Relaxed structures from a DFT study of these cases:
- a 2-atom Sb cluster on bare Si(100), with buckled dimers (p(2×2))
- a single Sb adatom on bare Si(100), with buckled dimers (p(2×2))
- a 3-atom Sb cluster on bare Si(100), with buckled dimers (p(2×2))
- a 4-atom Sb cluster on bare Si(100), with buckled dimers (p(2×2))
- a 5-atom Sb cluster on bare Si(100), with buckled dimers (p(2×2))
- a 6-atom Sb cluster on bare Si(100), with buckled dimers (p(2×2))

They can include metastable forms and reference structures, such as a clean host or a free molecule. Learned potentials proposed many of the starting structures, and made any amorphous part.

A slab (H16Sb5Si56, net moment 1 μB), relaxed in PBEsol with the first 32 atoms held:
77
Lattice="10.8715 0 0 0 10.8715 0 0 0 27.7" pbc="T T F"
H 0.814 0.798 2.007
H 6.227 0.815 2
H 1.92 1.904 2.007
H 7.338 1.927 2
H 3.515 3.532 2.007
H 8.969 3.509 2
H 4.622 4.638 2.007
H 10.08 4.621 2
H 6.25 6.233 2.007
H 0.791 6.251 2
H 7.356 7.34 2.007
H 1.903 7.362 2
H 3.533 8.945 2
H 8.951 8.968 2.007
H 4.644 10.056 2
H 10.057 10.074 2.007
Si 0 0 2.928
Si 5.436 0 2.928
Si 2.718 2.718 2.928
Si 8.154 2.718 2.928
Si 0 5.436 2.928
Si 5.436 5.436 2.928
Si 2.718 8.154 2.928
Si 8.154 8.154 2.928
Si 4.077 1.359 4.287
Si 9.513 1.359 4.287
Si 1.359 4.077 4.287
Si 6.795 4.077 4.287
Si 4.077 6.795 4.287
Si 9.513 6.795 4.287
Si 1.359 9.513 4.287
Si 6.795 9.513 4.287
Si 2.731 0.001 5.649
Si 8.134 -0.001 5.648
Si 5.463 2.684 5.633
Si 8.195 5.406 5.633
Si 2.666 5.453 5.638
Si 0.012 8.128 5.644
Si 5.415 8.202 5.626
Si 0 2.744 5.65
Si 4.036 4.04 6.879
Si 6.83 6.831 6.862
Si 9.498 9.483 6.948
Si 1.383 1.393 6.969
Si 6.807 1.354 7.068
Si 9.54 4.08 7.08
Si 1.305 6.762 7.085
Si 4.086 9.541 7.061
Si 5.403 5.474 8.049
Si 10.845 0.022 8.223
Si 2.765 2.721 8.346
Si 8.172 8.093 8.302
Si 8.183 2.712 8.442
Si 2.69 8.16 8.373
Si 5.453 0.02 8.483
Si 10.832 5.419 8.567
Si 6.688 4.203 9.478
Si 4.126 6.731 9.542
Si 1.274 9.562 9.606
Si 6.884 9.457 9.704
Si 9.587 1.299 9.773
Si 4.084 1.419 9.84
Si 1.44 4.017 9.818
Si 9.37 6.797 9.9
Si 5.809 7.705 10.821
Si 2.276 0.345 10.925
Si 0.608 2.104 10.903
Si 5.026 3.355 10.877
Si 3.304 5.004 10.891
Si 10.451 8.632 10.946
Si 8.709 10.313 10.908
Si 7.375 5.889 10.971
Sb 6.326 4.378 12.99
Sb 0.877 7.943 13.069
Sb 4.976 8.22 13.215
Sb 2.697 10.063 13.256
Sb 3.736 5.67 13.393

A slab (H16Sb5Si56, net moment 1 μB), relaxed in rev-vdW-DF2 with the first 32 atoms held:
77
Lattice="10.8715 0 0 0 10.8715 0 0 0 27.7" pbc="T T F"
H 0.814 0.798 2.007
H 6.227 0.815 2
H 1.92 1.904 2.007
H 7.338 1.927 2
H 3.515 3.532 2.007
H 8.969 3.509 2
H 4.622 4.638 2.007
H 10.08 4.621 2
H 6.25 6.233 2.007
H 0.791 6.251 2
H 7.356 7.34 2.007
H 1.903 7.362 2
H 3.533 8.945 2
H 8.951 8.968 2.007
H 4.644 10.056 2
H 10.057 10.074 2.007
Si 0 0 2.928
Si 5.436 0 2.928
Si 2.718 2.718 2.928
Si 8.154 2.718 2.928
Si 0 5.436 2.928
Si 5.436 5.436 2.928
Si 2.718 8.154 2.928
Si 8.154 8.154 2.928
Si 4.077 1.359 4.287
Si 9.513 1.359 4.287
Si 1.359 4.077 4.287
Si 6.795 4.077 4.287
Si 4.077 6.795 4.287
Si 9.513 6.795 4.287
Si 1.359 9.513 4.287
Si 6.795 9.513 4.287
Si 5.461 2.685 5.648
Si 8.194 5.408 5.648
Si 5.417 8.198 5.639
Si 2.732 -0.001 5.663
Si 8.135 -0.001 5.66
Si 0.001 2.743 5.663
Si 2.67 5.45 5.65
Si 0.013 8.128 5.658
Si 4.039 4.044 6.91
Si 6.825 6.828 6.892
Si 1.381 1.39 6.993
Si 9.499 9.486 6.972
Si 6.807 1.352 7.092
Si 9.543 4.08 7.104
Si 1.313 6.766 7.108
Si 4.083 9.534 7.085
Si 5.404 5.473 8.099
Si 10.849 0.019 8.262
Si 8.175 8.092 8.333
Si 2.766 2.717 8.379
Si 2.692 8.157 8.423
Si 5.454 0.01 8.515
Si 8.184 2.712 8.476
Si 10.846 5.416 8.6
Si 6.692 4.199 9.532
Si 4.128 6.727 9.609
Si 1.274 9.564 9.666
Si 9.589 1.302 9.821
Si 6.886 9.451 9.753
Si 4.083 1.405 9.883
Si 1.448 4.013 9.875
Si 9.384 6.797 9.941
Si 5.044 3.329 10.941
Si 5.822 7.696 10.889
Si 2.274 0.348 11
Si 0.586 2.126 11.008
Si 3.315 4.994 10.969
Si 7.405 5.87 11.042
Si 10.44 8.64 11.011
Si 8.683 10.338 10.995
Sb 6.387 4.304 13.08
Sb 0.777 7.979 13.214
Sb 5.003 8.232 13.303
Sb 2.678 10.085 13.367
Sb 3.781 5.63 13.504

A slab (H16Sb5Si56, net moment 1 μB), relaxed in PBEsol with the first 32 atoms held:
77
Lattice="10.8715 0 0 0 10.8715 0 0 0 27.7" pbc="T T F"
H 0.814 0.798 2.007
H 6.227 0.815 2
H 1.92 1.904 2.007
H 7.338 1.927 2
H 3.515 3.532 2.007
H 8.969 3.509 2
H 4.622 4.638 2.007
H 10.08 4.621 2
H 6.25 6.233 2.007
H 0.791 6.251 2
H 7.356 7.34 2.007
H 1.903 7.362 2
H 3.533 8.945 2
H 8.951 8.968 2.007
H 4.644 10.056 2
H 10.057 10.074 2.007
Si 0 0 2.928
Si 5.436 0 2.928
Si 2.718 2.718 2.928
Si 8.154 2.718 2.928
Si 0 5.436 2.928
Si 5.436 5.436 2.928
Si 2.718 8.154 2.928
Si 8.154 8.154 2.928
Si 4.077 1.359 4.287
Si 9.513 1.359 4.287
Si 1.359 4.077 4.287
Si 6.795 4.077 4.287
Si 4.077 6.795 4.287
Si 9.513 6.795 4.287
Si 1.359 9.513 4.287
Si 6.795 9.513 4.287
Si 5.468 2.688 5.627
Si 10.85 2.751 5.641
Si 8.191 5.411 5.642
Si 2.673 5.471 5.636
Si 5.402 8.186 5.629
Si 2.727 10.865 5.646
Si 0.016 8.129 5.652
Si 8.155 10.862 5.65
Si 1.346 1.379 6.933
Si 4.062 4.073 6.864
Si 6.808 6.817 6.879
Si 6.824 1.351 7.045
Si 9.514 9.481 6.979
Si 9.55 4.098 7.095
Si 1.327 6.786 7.1
Si 4.053 9.504 7.064
Si 5.442 5.441 8.125
Si 2.721 2.749 8.227
Si 8.159 8.076 8.306
Si 0.027 10.86 8.281
Si 8.191 2.707 8.435
Si 5.446 10.866 8.406
Si 2.672 8.168 8.472
Si 10.854 5.459 8.575
Si 4.034 1.414 9.628
Si 6.728 4.145 9.578
Si 4.135 6.708 9.6
Si 6.814 9.454 9.719
Si 9.616 1.34 9.77
Si 1.501 4.052 9.769
Si 1.214 9.514 9.798
Si 9.425 6.874 9.907
Si 8.908 10.116 10.483
Si 2.266 0.482 10.838
Si 5.016 3.16 10.792
Si 5.912 7.601 10.794
Si 0.642 2.184 10.875
Si 3.391 4.907 10.902
Si 7.503 5.866 10.985
Si 10.447 8.562 11.239
Sb 5.996 2.495 13.061
Sb 1.528 1.354 13.194
Sb 3.708 5.764 13.307
Sb 6.59 5.272 13.445
Sb 3.545 3.083 14.403

A slab (H16Sb5Si56, net moment 1 μB), relaxed in rev-vdW-DF2 with the first 32 atoms held:
77
Lattice="10.8715 0 0 0 10.8715 0 0 0 27.7" pbc="T T F"
H 0.814 0.798 2.007
H 6.227 0.815 2
H 1.92 1.904 2.007
H 7.338 1.927 2
H 3.515 3.532 2.007
H 8.969 3.509 2
H 4.622 4.638 2.007
H 10.08 4.621 2
H 6.25 6.233 2.007
H 0.791 6.251 2
H 7.356 7.34 2.007
H 1.903 7.362 2
H 3.533 8.945 2
H 8.951 8.968 2.007
H 4.644 10.056 2
H 10.057 10.074 2.007
Si 0 0 2.928
Si 5.436 0 2.928
Si 2.718 2.718 2.928
Si 8.154 2.718 2.928
Si 0 5.436 2.928
Si 5.436 5.436 2.928
Si 2.718 8.154 2.928
Si 8.154 8.154 2.928
Si 4.077 1.359 4.287
Si 9.513 1.359 4.287
Si 1.359 4.077 4.287
Si 6.795 4.077 4.287
Si 4.077 6.795 4.287
Si 9.513 6.795 4.287
Si 1.359 9.513 4.287
Si 6.795 9.513 4.287
Si 5.466 2.69 5.64
Si 2.675 5.468 5.649
Si 5.405 8.184 5.641
Si 10.852 2.749 5.653
Si 8.191 5.412 5.655
Si 0.016 8.128 5.663
Si 2.727 10.865 5.66
Si 8.152 10.865 5.661
Si 4.064 4.073 6.892
Si 6.809 6.818 6.905
Si 1.344 1.376 6.958
Si 9.514 9.485 6.994
Si 6.822 1.354 7.07
Si 9.551 4.095 7.118
Si 1.329 6.786 7.121
Si 4.056 9.503 7.088
Si 5.441 5.444 8.162
Si 2.719 2.749 8.26
Si 8.165 8.079 8.335
Si 0.023 10.856 8.313
Si 5.447 10.868 8.444
Si 8.19 2.709 8.474
Si 2.674 8.164 8.508
Si 10.858 5.456 8.609
Si 6.731 4.154 9.626
Si 4.027 1.411 9.676
Si 4.141 6.711 9.655
Si 9.612 1.335 9.822
Si 1.503 4.048 9.823
Si 1.212 9.512 9.843
Si 6.824 9.459 9.761
Si 9.43 6.875 9.951
Si 8.896 10.128 10.601
Si 5.021 3.155 10.841
Si 2.267 0.47 10.906
Si 0.631 2.188 10.946
Si 5.901 7.629 10.874
Si 3.39 4.912 10.971
Si 7.505 5.876 11.048
Si 10.463 8.545 11.323
Sb 6.023 2.45 13.111
Sb 1.492 1.312 13.287
Sb 3.703 5.759 13.409
Sb 6.634 5.252 13.542
Sb 3.556 3.042 14.501

A slab (H16Sb6Si56), relaxed in r2SCAN+rVV10 with the first 32 atoms held:
78
Lattice="10.8715 0 0 0 10.8715 0 0 0 27.7" pbc="T T F"
H 0.814 0.798 2.007
H 6.227 0.815 2
H 1.92 1.904 2.007
H 7.338 1.927 2
H 3.515 3.532 2.007
H 8.969 3.509 2
H 4.622 4.638 2.007
H 10.08 4.621 2
H 6.25 6.233 2.007
H 0.791 6.251 2
H 7.356 7.34 2.007
H 1.903 7.362 2
H 3.533 8.945 2
H 8.951 8.968 2.007
H 4.644 10.056 2
H 10.057 10.074 2.007
Si 0 0 2.928
Si 5.436 0 2.928
Si 2.718 2.718 2.928
Si 8.154 2.718 2.928
Si 0 5.436 2.928
Si 5.436 5.436 2.928
Si 2.718 8.154 2.928
Si 8.154 8.154 2.928
Si 4.077 1.359 4.287
Si 9.513 1.359 4.287
Si 1.359 4.077 4.287
Si 6.795 4.077 4.287
Si 4.077 6.795 4.287
Si 9.513 6.795 4.287
Si 1.359 9.513 4.287
Si 6.795 9.513 4.287
Si 8.115 0.03 5.641
Si 10.864 2.723 5.644
Si 2.717 5.439 5.644
Si 8.177 5.423 5.637
Si 0.017 8.127 5.637
Si 5.402 8.197 5.641
Si 5.451 2.689 5.651
Si 2.743 10.861 5.651
Si 6.791 6.819 6.896
Si 9.493 9.513 6.896
Si 1.377 1.36 6.955
Si 4.08 4.055 6.955
Si 9.513 4.059 7.048
Si 1.381 6.792 7.048
Si 6.763 1.344 7.101
Si 4.089 9.548 7.101
Si 5.468 5.442 8.217
Si 8.112 8.195 8.231
Si 10.866 10.84 8.217
Si 2.725 2.711 8.33
Si 8.141 2.714 8.447
Si 0.027 5.41 8.409
Si 2.723 8.167 8.447
Si 5.419 0.018 8.586
Si 9.466 6.842 9.565
Si 9.545 1.258 9.658
Si 6.77 4.17 9.713
Si 4.178 6.763 9.658
Si 1.266 9.538 9.714
Si 1.403 4.034 9.771
Si 6.864 9.444 9.832
Si 3.983 1.453 9.902
Si 0.437 2.192 10.85
Si 3.244 5 10.85
Si 2.072 0.492 10.939
Si 4.943 3.365 10.939
Si 7.752 5.962 10.852
Si 5.979 7.548 10.931
Si 10.345 8.557 10.852
Si 8.759 10.33 10.931
Sb 0.903 1.213 13.217
Sb 4.224 4.534 13.217
Sb 8.291 5.942 13.407
Sb 10.359 8.017 13.407
Sb 5.64 7.079 13.494
Sb 9.228 10.671 13.494

A slab (H16Sb6Si56), relaxed in r2SCAN+rVV10 with the first 32 atoms held:
78
Lattice="10.8715 0 0 0 10.8715 0 0 0 27.7" pbc="T T F"
H 0.814 0.798 2.007
H 6.227 0.815 2
H 1.92 1.904 2.007
H 7.338 1.927 2
H 3.515 3.532 2.007
H 8.969 3.509 2
H 4.622 4.638 2.007
H 10.08 4.621 2
H 6.25 6.233 2.007
H 0.791 6.251 2
H 7.356 7.34 2.007
H 1.903 7.362 2
H 3.533 8.945 2
H 8.951 8.968 2.007
H 4.644 10.056 2
H 10.057 10.074 2.007
Si 0 0 2.928
Si 5.436 0 2.928
Si 2.718 2.718 2.928
Si 8.154 2.718 2.928
Si 0 5.436 2.928
Si 5.436 5.436 2.928
Si 2.718 8.154 2.928
Si 8.154 8.154 2.928
Si 4.077 1.359 4.287
Si 9.513 1.359 4.287
Si 1.359 4.077 4.287
Si 6.795 4.077 4.287
Si 4.077 6.795 4.287
Si 9.513 6.795 4.287
Si 1.359 9.513 4.287
Si 6.795 9.513 4.287
Si 8.157 0.021 5.647
Si 5.461 2.717 5.646
Si 10.829 2.73 5.638
Si 8.162 5.397 5.638
Si 2.705 5.488 5.644
Si 0.057 8.137 5.644
Si 5.401 8.157 5.649
Si 2.717 10.841 5.65
Si 1.298 1.323 6.924
Si 4.101 4.138 6.921
Si 6.756 6.738 6.924
Si 9.578 9.534 6.921
Si 6.803 1.364 7.059
Si 9.497 4.064 7.072
Si 1.416 6.849 7.111
Si 4.044 9.483 7.079
Si 2.681 2.75 8.092
Si 8.186 8.117 8.092
Si 5.419 5.444 8.385
Si 0.02 5.456 8.385
Si 0.009 10.855 8.385
Si 5.418 10.854 8.39
Si 8.138 2.702 8.498
Si 2.756 8.192 8.637
Si 3.951 1.456 9.516
Si 6.892 9.387 9.516
Si 1.437 4.034 9.589
Si 9.469 6.872 9.59
Si 9.517 1.291 9.819
Si 6.727 4.082 9.82
Si 4.208 6.776 9.972
Si 1.34 9.644 9.972
Si 0.437 2.374 10.892
Si 4.824 3.121 10.898
Si 3.18 4.858 10.942
Si 7.81 5.872 10.893
Si 10.293 8.616 10.942
Si 8.556 10.26 10.899
Si 2.26 0.782 11.023
Si 6.218 7.695 11.023
Sb 3.84 1.802 13.029
Sb 7.237 9.276 13.029
Sb 10.801 3.285 13.274
Sb 8.713 5.367 13.279
Sb 2.551 4.376 13.455
Sb 9.812 7.986 13.455

A slab (H16Sb6Si56), relaxed in r2SCAN+rVV10 with the first 32 atoms held:
78
Lattice="10.8715 0 0 0 10.8715 0 0 0 27.7" pbc="T T F"
H 0.814 0.798 2.007
H 6.227 0.815 2
H 1.92 1.904 2.007
H 7.338 1.927 2
H 3.515 3.532 2.007
H 8.969 3.509 2
H 4.622 4.638 2.007
H 10.08 4.621 2
H 6.25 6.233 2.007
H 0.791 6.251 2
H 7.356 7.34 2.007
H 1.903 7.362 2
H 3.533 8.945 2
H 8.951 8.968 2.007
H 4.644 10.056 2
H 10.057 10.074 2.007
Si 0 0 2.928
Si 5.436 0 2.928
Si 2.718 2.718 2.928
Si 8.154 2.718 2.928
Si 0 5.436 2.928
Si 5.436 5.436 2.928
Si 2.718 8.154 2.928
Si 8.154 8.154 2.928
Si 4.077 1.359 4.287
Si 9.513 1.359 4.287
Si 1.359 4.077 4.287
Si 6.795 4.077 4.287
Si 4.077 6.795 4.287
Si 9.513 6.795 4.287
Si 1.359 9.513 4.287
Si 6.795 9.513 4.287
Si 8.143 0.014 5.645
Si 5.476 2.68 5.636
Si 10.831 2.756 5.634
Si 2.699 5.464 5.639
Si 0.03 8.132 5.643
Si 2.749 10.838 5.636
Si 8.148 5.433 5.656
Si 5.417 8.165 5.657
Si 1.352 1.359 6.865
Si 4.103 4.084 6.881
Si 9.52 9.503 6.928
Si 6.773 6.79 6.989
Si 6.809 1.344 7.088
Si 9.485 4.097 7.075
Si 1.37 6.809 7.086
Si 4.083 9.5 7.089
Si 2.723 2.725 8.133
Si 0.013 0.017 8.206
Si 5.382 5.418 8.312
Si 8.146 8.182 8.292
Si 8.144 2.73 8.49
Si 10.851 5.46 8.457
Si 2.739 8.14 8.515
Si 5.463 10.84 8.486
Si 3.998 1.436 9.602
Si 1.435 4.011 9.596
Si 9.617 1.32 9.688
Si 1.318 9.627 9.692
Si 6.671 4.067 9.817
Si 4.144 6.729 9.844
Si 9.475 6.888 9.793
Si 6.831 9.396 9.823
Si 7.392 6.16 10.556
Si 0.546 2.26 10.845
Si 2.244 0.56 10.854
Si 3.134 4.879 10.947
Si 10.377 8.768 10.897
Si 8.688 10.413 10.891
Si 4.8 3.164 10.962
Si 5.831 7.73 11.193
Sb 3.115 0.039 13.202
Sb 0.01 3.151 13.18
Sb 9.589 9.639 13.24
Sb 4.526 2.527 13.517
Sb 2.49 4.568 13.504
Sb 0.622 0.668 14.447

A slab (H16Sb6Si56), relaxed in PBEsol with the first 32 atoms held:
78
Lattice="10.8715 0 0 0 10.8715 0 0 0 27.7" pbc="T T F"
H 0.814 0.798 2.007
H 6.227 0.815 2
H 1.92 1.904 2.007
H 7.338 1.927 2
H 3.515 3.532 2.007
H 8.969 3.509 2
H 4.622 4.638 2.007
H 10.08 4.621 2
H 6.25 6.233 2.007
H 0.791 6.251 2
H 7.356 7.34 2.007
H 1.903 7.362 2
H 3.533 8.945 2
H 8.951 8.968 2.007
H 4.644 10.056 2
H 10.057 10.074 2.007
Si 0 0 2.928
Si 5.436 0 2.928
Si 2.718 2.718 2.928
Si 8.154 2.718 2.928
Si 0 5.436 2.928
Si 5.436 5.436 2.928
Si 2.718 8.154 2.928
Si 8.154 8.154 2.928
Si 4.077 1.359 4.287
Si 9.513 1.359 4.287
Si 1.359 4.077 4.287
Si 6.795 4.077 4.287
Si 4.077 6.795 4.287
Si 9.513 6.795 4.287
Si 1.359 9.513 4.287
Si 6.795 9.513 4.287
Si 8.114 0.032 5.637
Si 5.45 2.689 5.647
Si 10.867 2.721 5.641
Si 2.72 5.437 5.64
Si 8.177 5.424 5.633
Si 0.016 8.127 5.633
Si 5.401 8.198 5.638
Si 2.743 10.861 5.646
Si 6.793 6.821 6.891
Si 9.489 9.511 6.891
Si 1.379 1.359 6.954
Si 4.08 4.054 6.954
Si 9.513 4.059 7.036
Si 1.381 6.79 7.035
Si 6.761 1.342 7.092
Si 4.09 9.551 7.092
Si 5.471 5.443 8.211
Si 8.11 8.197 8.231
Si 10.866 10.836 8.21
Si 2.726 2.71 8.329
Si 8.14 2.717 8.428
Si 0.028 5.408 8.393
Si 2.719 8.168 8.428
Si 5.419 0.017 8.575
Si 9.537 1.258 9.636
Si 4.176 6.771 9.637
Si 9.469 6.838 9.553
Si 6.78 4.175 9.699
Si 1.262 9.527 9.699
Si 1.399 4.035 9.755
Si 6.86 9.446 9.822
Si 3.987 1.449 9.887
Si 0.436 2.187 10.817
Si 3.249 4.998 10.817
Si 7.752 5.969 10.844
Si 10.338 8.558 10.843
Si 2.07 0.491 10.903
Si 4.946 3.367 10.904
Si 5.976 7.545 10.914
Si 8.76 10.332 10.914
Sb 0.902 1.194 13.181
Sb 4.236 4.531 13.182
Sb 8.272 5.974 13.399
Sb 10.336 8.032 13.399
Sb 5.62 7.073 13.471
Sb 9.231 10.684 13.47

A slab (H16Sb6Si56), relaxed in rev-vdW-DF2 with the first 32 atoms held:
78
Lattice="10.8715 0 0 0 10.8715 0 0 0 27.7" pbc="T T F"
H 0.814 0.798 2.007
H 6.227 0.815 2
H 1.92 1.904 2.007
H 7.338 1.927 2
H 3.515 3.532 2.007
H 8.969 3.509 2
H 4.622 4.638 2.007
H 10.08 4.621 2
H 6.25 6.233 2.007
H 0.791 6.251 2
H 7.356 7.34 2.007
H 1.903 7.362 2
H 3.533 8.945 2
H 8.951 8.968 2.007
H 4.644 10.056 2
H 10.057 10.074 2.007
Si 0 0 2.928
Si 5.436 0 2.928
Si 2.718 2.718 2.928
Si 8.154 2.718 2.928
Si 0 5.436 2.928
Si 5.436 5.436 2.928
Si 2.718 8.154 2.928
Si 8.154 8.154 2.928
Si 4.077 1.359 4.287
Si 9.513 1.359 4.287
Si 1.359 4.077 4.287
Si 6.795 4.077 4.287
Si 4.077 6.795 4.287
Si 9.513 6.795 4.287
Si 1.359 9.513 4.287
Si 6.795 9.513 4.287
Si 8.177 5.423 5.646
Si 0.015 8.128 5.648
Si 8.116 0.03 5.65
Si 5.449 2.691 5.661
Si 10.866 2.721 5.655
Si 2.718 5.439 5.653
Si 5.404 8.195 5.652
Si 2.743 10.861 5.66
Si 6.793 6.817 6.919
Si 9.491 9.515 6.919
Si 1.379 1.357 6.978
Si 4.078 4.057 6.977
Si 6.763 1.343 7.115
Si 9.512 4.058 7.062
Si 1.381 6.792 7.063
Si 4.09 9.548 7.115
Si 5.468 5.441 8.249
Si 8.113 8.196 8.264
Si 10.867 10.839 8.251
Si 2.725 2.711 8.362
Si 0.026 5.409 8.431
Si 8.141 2.712 8.47
Si 2.722 8.167 8.47
Si 5.418 0.018 8.608
Si 9.472 6.841 9.604
Si 9.543 1.26 9.697
Si 4.178 6.769 9.695
Si 1.397 4.034 9.806
Si 6.773 4.165 9.751
Si 1.269 9.534 9.753
Si 3.988 1.453 9.938
Si 6.858 9.447 9.869
Si 0.429 2.199 10.906
Si 3.239 5.003 10.892
Si 7.758 5.956 10.899
Si 10.348 8.554 10.907
Si 2.079 0.491 10.985
Si 4.951 3.357 10.995
Si 5.977 7.55 10.983
Si 8.753 10.334 10.982
Sb 0.907 1.216 13.291
Sb 4.219 4.536 13.287
Sb 8.297 5.939 13.477
Sb 10.393 8.018 13.478
Sb 5.632 7.104 13.567
Sb 9.21 10.677 13.571

A slab (H16Sb6Si56), relaxed in PBEsol with the first 32 atoms held:
78
Lattice="10.8715 0 0 0 10.8715 0 0 0 27.7" pbc="T T F"
H 0.814 0.798 2.007
H 6.227 0.815 2
H 1.92 1.904 2.007
H 7.338 1.927 2
H 3.515 3.532 2.007
H 8.969 3.509 2
H 4.622 4.638 2.007
H 10.08 4.621 2
H 6.25 6.233 2.007
H 0.791 6.251 2
H 7.356 7.34 2.007
H 1.903 7.362 2
H 3.533 8.945 2
H 8.951 8.968 2.007
H 4.644 10.056 2
H 10.057 10.074 2.007
Si 0 0 2.928
Si 5.436 0 2.928
Si 2.718 2.718 2.928
Si 8.154 2.718 2.928
Si 0 5.436 2.928
Si 5.436 5.436 2.928
Si 2.718 8.154 2.928
Si 8.154 8.154 2.928
Si 4.077 1.359 4.287
Si 9.513 1.359 4.287
Si 1.359 4.077 4.287
Si 6.795 4.077 4.287
Si 4.077 6.795 4.287
Si 9.513 6.795 4.287
Si 1.359 9.513 4.287
Si 6.795 9.513 4.287
Si 8.145 0.013 5.64
Si 5.479 2.678 5.633
Si 10.83 2.757 5.631
Si 2.698 5.465 5.634
Si 0.031 8.132 5.641
Si 2.752 10.836 5.631
Si 8.145 5.436 5.652
Si 5.418 8.163 5.655
Si 1.353 1.358 6.857
Si 4.104 4.084 6.873
Si 9.52 9.504 6.924
Si 6.771 6.788 6.992
Si 6.811 1.342 7.08
Si 9.483 4.098 7.064
Si 1.372 6.809 7.078
Si 4.082 9.499 7.08
Si 2.721 2.727 8.126
Si 0.013 0.02 8.201
Si 5.378 5.412 8.311
Si 8.148 8.184 8.288
Si 10.85 5.459 8.438
Si 8.143 2.733 8.474
Si 2.744 8.136 8.502
Si 5.466 10.837 8.47
Si 4.001 1.432 9.583
Si 1.433 4.015 9.584
Si 9.617 1.328 9.673
Si 1.324 9.625 9.672
Si 6.667 4.055 9.804
Si 4.152 6.737 9.835
Si 9.478 6.882 9.773
Si 6.817 9.387 9.806
Si 7.37 6.174 10.482
Si 2.244 0.561 10.837
Si 0.551 2.259 10.834
Si 4.789 3.164 10.947
Si 3.135 4.884 10.932
Si 10.371 8.773 10.86
Si 8.683 10.41 10.851
Si 5.827 7.735 11.198
Sb 3.122 0.036 13.179
Sb 0.026 3.139 13.177
Sb 9.595 9.647 13.203
Sb 4.516 2.519 13.497
Sb 2.497 4.553 13.484
Sb 0.63 0.651 14.415

A slab (H16Sb6Si56), relaxed in rev-vdW-DF2 with the first 32 atoms held:
78
Lattice="10.8715 0 0 0 10.8715 0 0 0 27.7" pbc="T T F"
H 0.814 0.798 2.007
H 6.227 0.815 2
H 1.92 1.904 2.007
H 7.338 1.927 2
H 3.515 3.532 2.007
H 8.969 3.509 2
H 4.622 4.638 2.007
H 10.08 4.621 2
H 6.25 6.233 2.007
H 0.791 6.251 2
H 7.356 7.34 2.007
H 1.903 7.362 2
H 3.533 8.945 2
H 8.951 8.968 2.007
H 4.644 10.056 2
H 10.057 10.074 2.007
Si 0 0 2.928
Si 5.436 0 2.928
Si 2.718 2.718 2.928
Si 8.154 2.718 2.928
Si 0 5.436 2.928
Si 5.436 5.436 2.928
Si 2.718 8.154 2.928
Si 8.154 8.154 2.928
Si 4.077 1.359 4.287
Si 9.513 1.359 4.287
Si 1.359 4.077 4.287
Si 6.795 4.077 4.287
Si 4.077 6.795 4.287
Si 9.513 6.795 4.287
Si 1.359 9.513 4.287
Si 6.795 9.513 4.287
Si 5.476 2.681 5.647
Si 10.833 2.755 5.644
Si 2.699 5.463 5.649
Si 2.748 10.839 5.645
Si 8.144 0.013 5.656
Si 8.148 5.433 5.664
Si 0.029 8.133 5.654
Si 5.417 8.164 5.667
Si 1.351 1.358 6.888
Si 4.104 4.085 6.904
Si 6.774 6.789 7.008
Si 9.518 9.502 6.952
Si 6.808 1.343 7.105
Si 9.485 4.096 7.089
Si 1.371 6.81 7.103
Si 4.082 9.502 7.104
Si 0.011 0.017 8.239
Si 2.722 2.726 8.166
Si 5.383 5.42 8.343
Si 8.143 8.181 8.323
Si 8.146 2.731 8.512
Si 10.85 5.459 8.478
Si 2.741 8.142 8.539
Si 5.463 10.838 8.511
Si 4 1.435 9.641
Si 1.434 4.016 9.635
Si 9.614 1.322 9.728
Si 1.319 9.625 9.73
Si 9.475 6.881 9.828
Si 6.677 4.065 9.853
Si 4.154 6.744 9.879
Si 6.818 9.388 9.859
Si 7.384 6.166 10.604
Si 2.246 0.558 10.907
Si 0.543 2.265 10.897
Si 10.376 8.761 10.942
Si 8.673 10.413 10.932
Si 4.801 3.168 11.005
Si 3.134 4.895 10.988
Si 5.813 7.75 11.284
Sb 10.863 3.166 13.246
Sb 3.124 0.022 13.27
Sb 9.569 9.622 13.306
Sb 4.547 2.536 13.583
Sb 2.495 4.601 13.567
Sb 0.613 0.666 14.533
